r2SCAN+rVV10 run on free-standing Hf0.5Zr0.5O2 slab (parent phase: polar orthorhombic Pca21, orientation: (010), cation layers: 4), polar c axis, layer-by-layer Hf/Zr ordering, 2 adsorbed H2O per face per 27 Å² surface unit cell (remark: not checked against measurements) finished: average cation Bader charge in cation layer 1 from the surface (averaged over both surfaces) = 2.68 e, average cation Bader charge in cation layer 2 from the surface (averaged over both surfaces) = 2.67 e
r2SCAN+rVV10 run on free-standing HfO2 slab (parent phase: polar orthorhombic Pca21, orientation: (010), cation layers: 6), polar axis [001], H2O-covered surfaces (3 H2O/26 Å² each) (remark: not checked against measurements; some molecules are loosely bound and turn easily; sensitive to the arrangement of H) finished: mean Bader charge of the cations in cation layer 1 from the higher-vacuum-level face = 2.66 e, mean Bader charge of the cations in cation layer 2 from the higher-vacuum-level face = 2.66 e, mean Bader charge of the cations in cation layer 3 from the higher-vacuum-level face = 2.66 e, mean Bader charge of the cations in cation layer 4 from the higher-vacuum-level face = 2.66 e, mean Bader charge of the cations in cation layer 5 from the higher-vacuum-level face = 2.66 e, mean Bader charge of the cations in cation layer 6 from the higher-vacuum-level face = 2.66 e
r2SCAN+rVV10 run on a free-standing (001) film of 6 cation layers cut from tetragonal (P42/nmc) ZrO2, indexed on a 3.6 × 3.6 × 5.2 Å cell, with 1 × (3 O replaced by 2 N) on each face per 26 Å² cell (remark: not checked against measurements; it may have no barrier to the lower form; only metastable) finished: average cation Bader charge in cation layer 1 from the surface (averaged over both surfaces) = 2.36 e, average cation Bader charge in cation layer 2 from the surface (averaged over both surfaces) = 2.62 e, average cation Bader charge in cation layer 3 from the surface (averaged over both surfaces) = 2.68 e